First-principles data

With rev-vdW-DF2, we obtain for S in place of one Rh atom 4.3 Å below the Rh(111) surface (remark: this method missed its lab check on pure metals) a formation energy of substitutional S on the Rh site relative to H₂S(g) − H₂(g) and Rh(s) of 1.02 eV.

Calculations on an O atom (bonded to 2 In, 1 Ga and 1 Zn; 3.09 Å from the defect) at an O vacancy (charge 0; the missing O was bonded to 1 In and 3 Zn; nearest metals Zn at 1.6 Å, In at 1.6 Å, Zn at 2.3 Å, Zn at 3.0 Å and Zn at 3.1 Å) in amorphous InGaZnO4 of low density (4.75 g/cm³) with r2SCAN (remark: such values missed their lab check; a learned potential made the glass; includes a lasting rearrangement of the glass) yield a ¹⁷O quadrupolar coupling constant C_Q of -2.89 MHz and an EFG asymmetry parameter η of 0.72.

With ωB97M-V//ωB97X-D3(BJ), we obtain for the process SiF₂(OSiH₃)(g) + e⁻ → SiF(OSiH₃)(g) + F⁺(g) + 2e⁻ (remark: not checked against measurements) an E_th (thermochemical, 0 K) of 21.78 eV.

Calculations on a C vacancy near the interface of SiO₂ on the (0001) and (000-1) faces of 4H-SiC (SiC side of interface 1 between Si-face 4H-SiC(0001) and SiO₂, depth 3.8 Å, site with bonds to 4 Si) with HSE06 (remark: one site in one model; shallow levels aren't counted) yield an equilibrium defect charge at E_F − E_V = 0, referenced to the 4H-SiC valence band of 2 e and a stable defect charge in the n-type limit (E_F = E_CBM) of 4H-SiC of -2 e.

Calculations on the reaction SiMe2(nOct)(NMe2) → SiMe2(nOct)* + NMe2* (SiMe2(nOct)(NMe2) = (dimethylamino)dimethyl(octyl)silane) on amorphous Al₂O₃ with 7.2 OH per 100 Å² of surface (in-plane cell area 2.22 nm²) with rev-vdW-DF2//r2SCAN+rVV10 (remark: not checked against measurements; one patch of a glass that a learned potential made; other bonds change too; the slab has a lower form) yield an adsorbed-product state energy with respect to the isolated reactants of -0.67 eV.

Calculations on a C atom (in C3H10NSi; bonded to 3 H and Si; one of 2 alike) of reacted SiMe3(NHSiMe3) (split into C3H10NSi (on Ta) and C3H9Si (on Ta)) on clean cubic TaN(100) in a distorted geometry (surface coverage 0.65 nm⁻²) with r2SCAN on r2SCAN+rVV10 geometries (remark: the thin slab distorts; the surface is metastable, as it has a lower form; other products may be lower; the hole is probably overscreened in this small cell; a charge-transfer final state, so the main line may lie higher) yield a Bader charge on C in the core-hole state, including the charge of the hole of -1.42 e and a change in adsorbate Bader electron population from the ground state to the core-hole state (overestimates electron transfer) of 0.55.

With r2SCAN ΔSCF on r2SCAN+rVV10 geometries, we obtain for a Mo atom (in F4Mo; bonded to 4 F, and to Mo of the surface) of reacted MoF6 (split into F4Mo (on Mo) and 2 × F (on Mo)) on bare Mo(110) (coverage 0.89 per nm²) (remark: its lab check passed, but had no case like this; other products may be lower; less sure for a transition metal in a compound) a Mo 3d5/2 core-level binding energy relative to E_F (calibrated against one experimental peak) of 228.96 eV, a Mo 3d5/2 BE shift from the substrate signal of 1.06 eV, an initial-state term of ΔE_B(Mo 3d5/2) relative to the substrate line of 1.55 eV and a final-state relaxation term in BE(Mo 3d5/2) − BE(substrate Mo 3d5/2) of -0.49 eV.

With r2SCAN with a full core hole, we obtain for an O atom (neighbours Ga at 1.90 Å (which has 5 O), Zn at 2.00 Å (4 O), In at 2.22 Å (5 O), In at 2.30 Å (5 O)) in non-crystalline In–Ga–Zn oxide with [In]:[Ga]:[Zn] = 5:1:3 (sample 3, generated by quenching, no defect introduced, smeared by 1 eV, energy axis anchored to the peak position measured for ZnO) (remark: such values missed their lab check; a learned potential made the glass) an oxygen K-edge XAS onset (0.25 Mb cross-section threshold) of 532.50 eV, a center of mass of the O K-edge XAS spectrum between 528 and 548 eV of 538.19 eV, an E_peak (O K-edge XAS, peak 1 of 2) of 534.4 eV and an O K-edge absorption peak energy (2nd of 2 peaks) of 538.4 eV.

With RPBE, we obtain for a periodically ordered alloy containing 1 C_Ga per 8 Ga lattice sites in GaAs (gallium arsenide) in #216 (neutral Ga₇CAs₈ supercell, space group F4̄3m, (111)[112̄] shear, all other stress components relaxed) a true stress in shear at 1.4% strain of 0.42 GPa, a true stress in shear at 3.5% strain of 1.03 GPa, a true stress in shear at 7% strain of 1.92 GPa, a true stress in shear at 10.5% strain of 2.69 GPa, a true stress in shear at 14% strain of 3.33 GPa and a true stress in shear at 17.5% strain of 3.82 GPa.

Calculations on the reaction [C2H3O2]* + Ru(tmm)(CO)3 → [C2H3O2]Ru(tmm)(CO)2* + CO (Ru(tmm)(CO)3 = tricarbonyl(trimethylenemethane)ruthenium) at a full inhibitor layer of acetic acid (bound by AcOH + NH2* → C2H3O2* + NH3; 4.3 per nm²), less one molecule per cell, on amorphous Si3N4 with 4.3 NH2 and 4.3 NH per nm² (1.16 nm² cell, gas at 10 Pa) with transition-state theory on optB88-vdW//r2SCAN+rVV10 (remark: not checked against measurements; an unconfirmed saddle; its edge-sharing tetrahedra may be unusually reactive; one patch of a glass that a learned potential made; the slab has a lower form; with estimated vibrations) yield a log10 of the surface reaction rate constant relative to the adsorbed state, k in s⁻¹, T = 250 °C of -2.2.

With ωB97X-D3(BJ), we obtain for gaseous S(OH)(OiPr) (name: hydroxo(isopropoxo)sulfur) a Hirshfeld charge on S of 0.12 e, a total Hirshfeld charge on the hydroxido ligand of -0.06 e and a Hirshfeld (stockholder) charge of the isopropoxy moiety of -0.05 e.

Calculations on an As dangling bond (backed by two Ga) near the interface of Al2O3 on As-terminated GaAs(001) (0.7 Å into the GaAs from interface 1, the upper As-terminated (001) face of GaAs against Al2O3, total charge 0, reaction: among the atoms of As• + H2O, a step that breaks O-H and forms As-H and Al-O) with LC-ωPBE (remark: one path at one site in one model; the reactants have a lower arrangement; not checked against measurements) yield an energy of the initial state with respect to the neutral dangling bond plus free H₂O of -0.80 eV.

Calculations on rutile-type TiO₂ ((101) film at -0.5% biaxial strain, space group P21/c, the ideal rutile cell's axes, single domain at 0 K and fixed strain) with LDA (remark: the same calculation in r2SCAN+rVV10 missed its lab check; undoped rutile TiO2 comes out much too soft) yield a large-signal out-of-plane permittivity over ±1 MV/cm of 228, an out-of-plane induced polarization at 1 MV/cm of 20.10 μC/cm2 and an out-of-plane W_st at 1 MV/cm of 9.17 J/cm³.

Calculations on the etch step (*O)2SiF2 + H2O(g) → (*O)SiF2(OH) + *OH (H2O breaking the Si-O back bond; once the site has reacted with 1 HF) on α-cristobalite SiO2(101) with 4.9 F per nm² (1.63 nm² cell) with transition-state theory on HSE06-D3(BJ)//r2SCAN+rVV10 (remark: r2SCAN+rVV10 missed its lab check on barriers; a lower path may exist) yield a log10 of the rate of passage through the TS in s⁻¹ per free site from the gas-phase reactant at 1 Torr and 25 °C of -13.5, a log10 of the rate of passage through the TS in s⁻¹ per free site from the gas-phase reactant at 1 Torr and 250 °C of -6.8, a log10 of the rate of passage through the TS in s⁻¹ per free site from the gas-phase reactant at 1 Torr and 600 °C of -3.2, a log10 k (k in s⁻¹, reaction from the adsorbed state, 25 °C) of -7.1 and a log10 k (k in s⁻¹, reaction from the adsorbed state, 250 °C) of 0.7.

With LAK ΔSCF on r2SCAN geometries, we obtain for an In atom (neighbours O at 2.03, 2.05, 2.12, 2.23 and 2.43 Å; nearest metal Zn at 3.15 Å; 2.76 Å from the defect) at interstitial H (charge +1; as a hydroxyl; nearest metals Zn at 2.4 Å, Zn at 2.5 Å, In at 2.8 Å, Ga at 3.0 Å and In at 3.1 Å) in non-crystalline In–Ga–Zn oxide with [In]:[Ga]:[Zn] = 2:1:2 (remark: not checked against measurements; a learned potential made the glass; without the cell's charged background, about 0.2 eV higher per unit of positive charge) a ΔE_B(In 3d) with respect to the pristine-film In average of 0.45 eV.

With PBEsol + dilute-defect thermodynamics, we obtain for Si on Ni's site in NiSi2 in Fm-3m (remark: not checked against measurements; the real crystal may never be dilute in its defects) an E_f,eff (low T, stoichiometric composition) of 1.16 eV.

With LDA, we obtain for a rutile TiO₂ supercell (8 formula units) containing 1 oxygen vacancy and 1 Mg substituting for Ti (lowest-energy configuration found, (101) film coherently strained to SnO₂, space group P1, ideal rutile axes) (remark: not checked against measurements; for one orientation of the dopants) a length of lattice vector a of 4.693 Å, a unit-cell dimension b of 4.725 Å, a c lattice parameter of 2.929 Å, a unit-cell volume per formula unit (V/Z) of 32.39 Å³ and a greatest deviation of any interaxial angle from 90° of 3.9 degrees.

With HSE06 on r2SCAN geometries, we obtain for an O atom (bonded to 1 In and 3 Zn at 1.87 to 2.25 Å) in amorphous In-Ga-Zn oxide (In:Ga:Zn = 3:1:2) (defect-free, quenched sample 5) (remark: such values missed their lab check; a learned potential made the glass) a ¹⁷O quadrupolar coupling constant C_Q of 1.86 MHz.

With r2SCAN-D4//ωB97X-D3(BJ), we obtain for the reactant complex of the gas-phase oxidative addition Rh(C2H4)Cp + SiH2Cl2 → RhH(SiHCl2)(C2H4)Cp (singlet state) (remark: not checked against measurements) a relative enthalpy ΔH at 298 K (isolated reactants taken as zero) of -72.8 kJ/mol.

With B2GP-PLYP-D3(BJ)//ωB97X-D3(BJ), we obtain for the gas-phase dissociative electron attachment e⁻ + SbH2(iPr) → SbH(iPr) + H⁻ (remark: not checked against measurements) an E_th (thermochemical, 0 K) of 2.20 eV.

Calculations on a C atom (in C2H3O2; bonded to 3 H and C) of reacted acetic acid (split into C2H3O2 (on Mg) and H (on O)) on bare MgO(100) surface (surface coverage 0.71 nm⁻²) with r2SCAN+rVV10 (remark: other products may be lower) yield a d(C–H) of 1.09 Å, a length of the C–C bond of 1.51 Å and a height above the topmost non-hydrogen atom of the adsorbate-free surface of 4.0 Å.

Calculations on the gas-phase reaction PbEt4 → PbEt3 + Et with ωB97M-V//PBE0-D3(BJ) in PySCF yield a DH_298 (bond dissociation enthalpy) of 216.2 kJ/mol.

With r2SCAN+rVV10, we obtain for a rearranged form of amorphous HfO2 with F, after adsorbing 0.8 HF per nm² (1.20 nm² cell) (remark: one patch of a glass that a learned potential made) a mean QTAIM (Bader) atomic charge of added F bonded to 2 Hf of -0.76 e and an average F–Hf bond length of added F bonded to 2 Hf of 2.099 Å.

Calculations on Oᵢ in cubic Y₂O₃ in #206 (charge +1, spin 1/2, about C1 symmetry, nucleus: Y with 7 O at 2.18 to 2.33 Å, 2.31 Å from the atom with the most spin) with HSE06 (remark: the isotropic part lacks core polarization) yield a smallest-magnitude principal value of the ⁸⁹Y hyperfine tensor of 2.12 MHz, a ⁸⁹Y principal hyperfine coupling constant (intermediate in magnitude) of 2.28 MHz and a largest-magnitude principal component of A(⁸⁹Y) of 2.49 MHz.

With optB88-vdW//r2SCAN+rVV10, we obtain for the reaction APTES → Si(OEt)2(C3H8N)* + OEt* (APTES = (3-aminopropyl)triethoxysilane) on pristine Ru(0001) (in-plane cell area 1.01 nm²) (remark: r2SCAN+rVV10 missed its lab check on barriers; crowded by its periodic images) a barrier height measured from the adsorbed state of 0.20 eV and a saddle-point energy relative to the isolated reactants of -2.05 eV.

With PBE0-D3(BJ)//ωB97X-D3(BJ), we obtain for the gas-phase dissociative electron attachment e⁻ + Pd(allyl)F → PdF + allyl⁻ (remark: not checked against measurements) an E_th (thermochemical, 0 K) of 2.31 eV.

Calculations on a pair of neutral H and Y atoms in vacuum (lowest electronic state found, relative to the separated-atom limit) with scalar-relativistic LDA (remark: not checked against measurements) yield a V(r = 0.05 Å) of 7492.9 eV, a V(r = 0.07 Å) of 4695.0 eV, a V(r = 0.1 Å) of 2756.1 eV, a V(r = 0.125 Å) of 1919.2 eV, a V(r = 0.15 Å) of 1395.4 eV and a V(r = 0.2 Å) of 807.8 eV.

With PBE0-D3(BJ)//ωB97X-D3(BJ), we obtain for the process RuF₂Cl(g) + e⁻ → RuFCl(g) + F⁺(g) + 2e⁻ (remark: not checked against measurements) an E_th (thermochemical, 0 K) of 20.79 eV.

Calculations on the aqueous oxidation of the Ge-Ge bond of Ge(GeH3)(SiH3)(OH)-GeH3 (a cluster model of SiGe) by peracetic acid (3 extra explicit waters, c(etchant) = 1 mol/L, oxidation in one step) with ωB97M-V/C-PCM//B3LYP-D4 (remark: this method missed its lab check; probably too high, as this functional overestimates saddles with a long O-O bond) yield a Gibbs energy of the transition state relative to the separated reactants (3 Ge-O bonds form, Ge-Ge breaks and O-O breaks, 25 °C) of 134.4 kJ/mol.

With r2SCAN+rVV10, we obtain for an unsupported 5-cation-layer ZrO₂ (1̄11) slab cleaved from the monoclinic P21/c phase (after adsorption of 3 H₂O per 44 Å² on each of the two surfaces) (remark: not checked against measurements) an ECN of cation layer 1 from each surface, averaged over the two sides of 6.7, an ECN of cation layer 2 from each surface, averaged over the two sides of 6.7 and an ECN of cation layer 3 from each surface, averaged over the two sides of 6.7.

With r2SCAN+rVV10, we obtain for tetrakis(dimethylamido)hafnium adsorbed on a full inhibitor layer of aniline (bound by aniline → C6H6N* + ½ H2; 2.0 per nm²) on pristine Co(0001) (in-plane cell area 1.47 nm²) (remark: the inhibitors move aside, over an unknown barrier) a nearest-neighbor distance from the molecule's N to inhibitor H of 2.16 Å, a vertical distance of the precursor's Hf above the undisturbed layer's highest heavy atom of 3.4 Å and a total Bader charge of the adsorbed molecule of 0.00 e.

Calculations on wurtzite GaN with Er on 33.3% of the cation sites (stress-free, one quasi-random Ga32Er16N48 cell) with HSE06 (remark: the same calculation in r2SCAN+rVV10 missed its lab check) yield a basal-plane high-frequency permittivity ε_∞,11, 3 ∥ c of 5.54 and an ε_∞ parallel to c of 5.63.